Simulation summary

We ran r2SCAN ΔSCF on r2SCAN+rVV10 geometries on a C atom (in C4H10AlO; bonded to 3 H and Al) of reacted AlMe2(OiPr) (split into C4H10AlO (on Ge and Si) and CH3 (on Si)) on adsorbate-free (100) surface of Si₀.₅Ge₀.₅ with p(2×2)-ordered tilted dimers (adsorption density 0.82 nm⁻²) (remark: its lab check passed, but had no case like this; one random arrangement of the alloy; other products may be lower) and found that its core-level C 1s binding energy (from the vacuum level of the adsorbate-free surface, calibrated to one measured line) is 288.87 eV.
We ran PBEsol ΔSCF on r2SCAN+rVV10 geometries on a C atom (in C2H6Pt; bonded to 3 H and Pt, and to Ni of the surface) of reacted Pt(MeCp)Me3 (split into C2H6Pt (on Ni and Si), C6H7 (on Ni and Si) and CH3 (on Si)) on bare NiSi(010), in the setting Pnma, whose b is the shortest axis (coverage 0.89 per nm²) (remark: its lab check passed, but had no case like this; the thin slab distorts; the surface is metastable, as it has a lower form; other products may be lower) and found that its core-level C 1s binding energy (from the Fermi level, calibrated to one measured line) is 283.52 eV.